First-principles data

A 2D slab of Ta2CSb2 (No. 166) (3 layers) was studied in HISS (remark: doubtful), where its work function equals 4.52 eV.